First-principles data

Zn<sub>2</sub>GeTe<sub>4</sub> [#121] was studied in r2SCAN+rVV10, where its rms atomic displacement of zinc per Cartesian direction at 298 K equals 0.125 Å, its rms atomic displacement of germanium per Cartesian direction at 298 K equals 0.112 Å and its rms atomic displacement of tellurium per Cartesian direction at 298 K equals 0.113 Å.
B27 FeB was studied in r²SCAN, where its rms atomic displacement of iron per Cartesian direction at 298 K equals 0.056 Å and its rms atomic displacement of boron per Cartesian direction at 298 K equals 0.064 Å.
Within r²SCAN, La<sub>6</sub>WO<sub>12</sub> [#148] is found to have an rms atomic displacement of lanthanum per Cartesian direction at 298 K of 0.072 Å, an rms atomic displacement of tungsten per Cartesian direction at 298 K of 0.061 Å and an rms atomic displacement of oxygen per Cartesian direction at 298 K of 0.089 Å.
CaRhF<sub>6</sub> [#148] was studied in r²SCAN, where its rms atomic displacement of calcium per Cartesian direction at 298 K equals 0.141 Å, its rms atomic displacement of rhodium per Cartesian direction at 298 K equals 0.119 Å and its rms atomic displacement of fluorine per Cartesian direction at 298 K equals 0.167 Å.
Within r²SCAN, petedunnite (CaZnSi<sub>2</sub>O<sub>6</sub>) [#15] is found to have an rms atomic displacement of calcium per Cartesian direction at 298 K of 0.087 Å, an rms atomic displacement of zinc per Cartesian direction at 298 K of 0.077 Å, an rms atomic displacement of silicon per Cartesian direction at 298 K of 0.063 Å and an rms atomic displacement of oxygen per Cartesian direction at 298 K of 0.081 Å.
Within r²SCAN, LiSbF6 [R-3] is found to have an rms atomic displacement of lithium per Cartesian direction at 298 K of 0.137 Å, an rms atomic displacement of antimony per Cartesian direction at 298 K of 0.098 Å and an rms atomic displacement of fluorine per Cartesian direction at 298 K of 0.134 Å.
AlTiN<sub>2</sub> [#123] was studied in r²SCAN, where its rms atomic displacement of aluminum per Cartesian direction at 298 K equals 0.062 Å, its rms atomic displacement of titanium per Cartesian direction at 298 K equals 0.053 Å and its rms atomic displacement of nitrogen per Cartesian direction at 298 K equals 0.057 Å.
ZnScRhO<sub>4</sub> [#74] was studied in r²SCAN, where its rms atomic displacement of zinc per Cartesian direction at 298 K equals 0.077 Å, its rms atomic displacement of scandium per Cartesian direction at 298 K equals 0.072 Å, its rms atomic displacement of rhodium per Cartesian direction at 298 K equals 0.056 Å and its rms atomic displacement of oxygen per Cartesian direction at 298 K equals 0.072 Å.
Within r²SCAN, Hf2NbC3 [P-3m1] is found to have an rms atomic displacement of hafnium per Cartesian direction at 298 K of 0.047 Å, an rms atomic displacement of niobium per Cartesian direction at 298 K of 0.055 Å and an rms atomic displacement of carbon per Cartesian direction at 298 K of 0.058 Å.
InTaO4 [Pnc2] was studied in r²SCAN, where its rms atomic displacement of indium per Cartesian direction at 298 K equals 0.064 Å, its rms atomic displacement of tantalum per Cartesian direction at 298 K equals 0.057 Å and its rms atomic displacement of oxygen per Cartesian direction at 298 K equals 0.076 Å.
Within r²SCAN, CdAlIO<sub>6</sub> [#163] is found to have an rms atomic displacement of cadmium per Cartesian direction at 298 K of 0.079 Å, an rms atomic displacement of aluminum per Cartesian direction at 298 K of 0.069 Å, an rms atomic displacement of iodine per Cartesian direction at 298 K of 0.057 Å and an rms atomic displacement of oxygen per Cartesian direction at 298 K of 0.078 Å.
Within r²SCAN, AlB2-type TaB<sub>2</sub> is found to have an rms atomic displacement of tantalum per Cartesian direction at 298 K of 0.053 Å and an rms atomic displacement of boron per Cartesian direction at 298 K of 0.059 Å.
Within r²SCAN, Sr2PdIrO6 [C2/m] is found to have an rms atomic displacement of strontium per Cartesian direction at 298 K of 0.090 Å, an rms atomic displacement of palladium per Cartesian direction at 298 K of 0.067 Å, an rms atomic displacement of iridium per Cartesian direction at 298 K of 0.064 Å and an rms atomic displacement of oxygen per Cartesian direction at 298 K of 0.092 Å.
Ba<sub>2</sub>CaCu<sub>3</sub>F<sub>14</sub> [#15] was studied in r²SCAN, where its rms atomic displacement of barium per Cartesian direction at 298 K equals 0.101 Å, its rms atomic displacement of calcium per Cartesian direction at 298 K equals 0.092 Å, its rms atomic displacement of copper per Cartesian direction at 298 K equals 0.083 Å and its rms atomic displacement of fluorine per Cartesian direction at 298 K equals 0.115 Å.
YCu4Al8 [I4/mmm] was studied in r²SCAN, where its rms atomic displacement of yttrium per Cartesian direction at 298 K equals 0.069 Å, its rms atomic displacement of copper per Cartesian direction at 298 K equals 0.083 Å and its rms atomic displacement of aluminum per Cartesian direction at 298 K equals 0.080 Å.
Within r²SCAN, YFe<sub>2</sub>Si<sub>2</sub> [#139] is found to have an rms atomic displacement of yttrium per Cartesian direction at 298 K of 0.068 Å, an rms atomic displacement of iron per Cartesian direction at 298 K of 0.072 Å and an rms atomic displacement of silicon per Cartesian direction at 298 K of 0.071 Å.
Na3TiCl6 [P21/c] was studied in r2SCAN+U, where its rms atomic displacement of sodium per Cartesian direction at 298 K equals 0.190 Å, its rms atomic displacement of titanium per Cartesian direction at 298 K equals 0.117 Å and its rms atomic displacement of chlorine per Cartesian direction at 298 K equals 0.158 Å.
Within r²SCAN, Ca<sub>4</sub>Bi<sub>6</sub>O<sub>13</sub> [#38] is found to have an rms atomic displacement of calcium per Cartesian direction at 298 K of 0.090 Å, an rms atomic displacement of bismuth per Cartesian direction at 298 K of 0.087 Å and an rms atomic displacement of oxygen per Cartesian direction at 298 K of 0.114 Å.
Li<sub>4</sub>Zn(NH<sub>2</sub>)<sub>6</sub> [#20] was studied in r²SCAN, where its rms atomic displacement of lithium per Cartesian direction at 298 K equals 0.137 Å, its rms atomic displacement of zinc per Cartesian direction at 298 K equals 0.126 Å, its rms atomic displacement of nitrogen per Cartesian direction at 298 K equals 0.129 Å and its rms atomic displacement of hydrogen per Cartesian direction at 298 K equals 0.212 Å.
LiMgAsO<sub>4</sub> [#62] was studied in r²SCAN, where its rms atomic displacement of lithium per Cartesian direction at 298 K equals 0.141 Å, its rms atomic displacement of magnesium per Cartesian direction at 298 K equals 0.077 Å, its rms atomic displacement of arsenic per Cartesian direction at 298 K equals 0.065 Å and its rms atomic displacement of oxygen per Cartesian direction at 298 K equals 0.086 Å.
Within r²SCAN, BaMgF<sub>4</sub> [#36] is found to have an rms atomic displacement of barium per Cartesian direction at 298 K of 0.107 Å, an rms atomic displacement of magnesium per Cartesian direction at 298 K of 0.085 Å and an rms atomic displacement of fluorine per Cartesian direction at 298 K of 0.117 Å.
Ba<sub>3</sub>Mn<sub>2</sub>O<sub>6</sub> [#139] was studied in r2SCAN+U, where its rms atomic displacement of barium per Cartesian direction at 298 K equals 0.078 Å, its rms atomic displacement of manganese per Cartesian direction at 298 K equals 0.067 Å and its rms atomic displacement of oxygen per Cartesian direction at 298 K equals 0.090 Å.
Within r²SCAN, YAu2 [I4/mmm] is found to have an rms atomic displacement of yttrium per Cartesian direction at 298 K of 0.080 Å and an rms atomic displacement of gold per Cartesian direction at 298 K of 0.098 Å.
Rb<sub>2</sub>Th<sub>2</sub>S<sub>5</sub> [#64] was studied in r2SCAN+rVV10, where its rms atomic displacement of rubidium per Cartesian direction at 298 K equals 0.132 Å, its rms atomic displacement of thorium per Cartesian direction at 298 K equals 0.088 Å and its rms atomic displacement of sulfur per Cartesian direction at 298 K equals 0.102 Å.